1. Mg6IrZn (I4/mmm), Pt substituting for Ir, 20% Pt: r²SCAN a-axis length 4.548 Å, c-axis length 14.55 Å, average distance from the dopant site to its 8 nearest neighbors 2.742 Å, relative variation of the volume per atom 0.638 %
2. ordered W0.5Mo0.5S1.25Se0.75 (Cm), Sb_S defect (site 5 of 5), 20% Sb: r2SCAN+D3(BJ) a-axis length 26.94 Å, length of lattice vector b 3.188 Å, c-axis length 5.628 Å, average distance from the dopant site to its 3 nearest neighbors 2.834 Å, relative variation of the volume per atom 4.535 %
3. A15 PdV3, Ca_V defect, 8.33% Ca: PBEsol a-axis length 4.826 Å, average distance from the dopant site to its 14 nearest neighbors 2.871 Å, relative variation of the volume per atom 4.838 %
4. β-Mn-type Al2Mo3C, P_C defect, 1 in 4: r²SCAN a-axis length 6.945 Å, average distance from the dopant site to its 6 nearest neighbors 2.360 Å, relative variation of the volume per atom 4.109 %
5. ordered In0.75Al0.25P0.5As0.5 (Amm2), Sn_In defect (site 2 of 2), 1 in 12: r²SCAN a-axis length 4.152 Å, length of lattice vector b 8.434 Å, c-axis length 11.79 Å, average distance from the dopant site to its 4 nearest neighbors 2.612 Å, relative variation of the volume per atom 0.711 %
6. CaPd2Au10 (P-1): r²SCAN a-axis length 5.633 Å, length of lattice vector b 7.093 Å, c-axis length 7.196 Å
7. ordered Hf0.5Zr1.5C (P-3m1): r²SCAN a-axis length 6.630 Å, c-axis length 5.413 Å
8. tetragonal yttrium disilicide: r²SCAN a-axis length 3.990 Å, c-axis length 14.45 Å [lab value: a = 4.04, c = 13.42 Å (alpha-ThSi2 type)]
9. CoCuIn3 (P3m1): r²SCAN a-axis length 4.426 Å, c-axis length 5.328 Å, mass density 8.576 g cm⁻³, average nearest-neighbor distance 2.623 Å, minimum distance between any two atoms 2.609 Å
10. trititanium aluminide (Ti3Al) (Pm-3n), Hg_Al defect, 1 in 8: r²SCAN a-axis length 5.118 Å, average distance from the dopant site to its 12 nearest neighbors 2.883 Å, relative variation of the volume per atom 0.440 %
11. Hf2Ge (I4/mcm), Ca_Hf defect, 1 in 16: r²SCAN a-axis length 6.631 Å, c-axis length 5.308 Å, average distance from the dopant site to its 15 nearest neighbors 3.256 Å, relative variation of the volume per atom 1.873 %
12. Ti2ZrTe6 (P-31m): r2SCAN+rVV10 a-axis length 6.693 Å, c-axis length 6.652 Å
13. NiCoLaP2, (100) film, about 8 Å thick: PBEsol a-axis length 3.793 Å, length of lattice vector b 10.76 Å, average nearest-neighbor distance 2.345 Å, z_max − z_min of the atomic positions 5.851 Å
14. PtGeSb (P2_1/c): r²SCAN a-axis length 6.503 Å, length of lattice vector b 6.457 Å, c-axis length 6.550 Å, mass density 10.48 g cm⁻³, average nearest-neighbor distance 2.556 Å, β angle of the conventional unit cell 116.2 deg
15. Co4NiCu2 (R3m): r²SCAN a-axis length 2.471 Å, c-axis length 43.51 Å
16. Sc4C3 (I-43d), F substituting for C, 1 in 12: r²SCAN a-axis length 7.209 Å, average distance from the dopant site to its 4 nearest neighbors 2.340 Å, relative variation of the volume per atom 0.176 %
17. pseudobrookite-type magnesium dititanate, Ga_Mg defect, 1 in 6: r²SCAN a-axis length 3.727 Å, length of lattice vector b 9.718 Å, c-axis length 10.04 Å, average distance from the dopant site to its 6 nearest neighbors 2.030 Å, relative variation of the volume per atom 0.100 %
18. Ba3TaSn2O9 (P4/mmm), N substituting for O (site 4 of 4), 1 in 18: r²SCAN a-axis length 4.128 Å, c-axis length 12.52 Å, average distance from the dopant site to its 2 nearest neighbors 2.013 Å, relative variation of the volume per atom -0.978 %
19. HgCd5Se6 (Cm), As_Se defect (site 4 of 6), 1 in 18: r²SCAN a-axis length 16.09 Å, length of lattice vector b 4.350 Å, c-axis length 10.31 Å, average distance from the dopant site to its 4 nearest neighbors 2.595 Å, relative variation of the volume per atom -0.193 %
20. wurtzite indium(III) arsenide, Ag_In defect, 1 in 18: r²SCAN a-axis length 4.288 Å, c-axis length 7.101 Å, average distance from the dopant site to its 4 nearest neighbors 2.566 Å, relative variation of the volume per atom -0.727 %
21. ordered SrZn2In0.5Al1.5 (C222), Li_Zn defect (site 2 of 3), 1 in 12: r²SCAN a-axis length 6.207 Å, length of lattice vector b 6.228 Å, c-axis length 11.17 Å, average distance from the dopant site to its 4 nearest neighbors 2.672 Å, relative variation of the volume per atom 0.869 %
22. Cu2Hf (I4/mmm), Nb_Hf defect, 1 in 9: r²SCAN a-axis length 3.238 Å, c-axis length 8.396 Å, average distance from the dopant site to its 10 nearest neighbors 2.733 Å, relative variation of the volume per atom -0.760 %
23. SrCu2SiS4 (I-42m): HSE06 a-axis length 6.247 Å, c-axis length 8.212 Å, mass density 3.845 g cm⁻³, average nearest-neighbor distance 2.299 Å, minimum distance between any two atoms 2.123 Å [lab value: SrCu2SiS4 (phase not stated): density 3.825 g/cm³ (X-ray density, trigonal)]
24. Sc4Pd2NiZn (R-3m): r²SCAN a-axis length 4.629 Å, c-axis length 22.62 Å
25. MgO (P3m1), N substituting for O (site 4 of 6), 1 in 24: r²SCAN a-axis length 3.273 Å, c-axis length 15.43 Å, average distance from the dopant site to its 4 nearest neighbors 2.038 Å, relative variation of the volume per atom 0.636 %
26. CdPb3S4 (Imm2): r2SCAN+rVV10 a-axis length 3.997 Å, length of lattice vector b 8.321 Å, c-axis length 11.95 Å
27. Pd2US4 (C2/c): PBEsol a-axis length 9.360 Å, length of lattice vector b 11.74 Å, c-axis length 6.621 Å
28. Ca2PtAl3 (R-3m), Mg substituting for Ca, 6.25% Mg: r²SCAN a-axis length 5.507 Å, c-axis length 13.38 Å, average distance from the dopant site to its 16 nearest neighbors 3.223 Å, relative variation of the volume per atom -0.882 %
29. NbS (P3m1), Ni substituting for Nb, 1 in 18: r²SCAN a-axis length 3.304 Å, c-axis length 3.303 Å, average distance from the dopant site to its 6 nearest neighbors 2.428 Å, relative variation of the volume per atom 0.006 %
30. AgNiCo2 (P4/mmm), Al_Ni defect, 1 in 8: r²SCAN a-axis length 3.605 Å, c-axis length 3.878 Å, average distance from the dopant site to its 12 nearest neighbors 2.630 Å, relative variation of the volume per atom 0.712 %
31. NiRuW2 (I4/mmm): r²SCAN a-axis length 3.821 Å, c-axis length 7.621 Å, mass density 15.74 g cm⁻³, average nearest-neighbor distance 2.698 Å, minimum distance between any two atoms 2.698 Å
32. AlB2-type zirconium diboride (P6/mmm), Sb_Zr defect, 12.5% Sb: r²SCAN a-axis length 3.159 Å, c-axis length 3.645 Å, average distance from the dopant site to its 12 nearest neighbors 2.632 Å, relative variation of the volume per atom 2.082 %